When Ge substituting for Pb (GePb) (site 5 of 6) in Pb₆S₂Se₃Te (#6) (1 in 12) is calculated with BLYP (remark: doubtful: it includes the strain energy of another functional's geometry), the substitutional energy is 0.81 eV.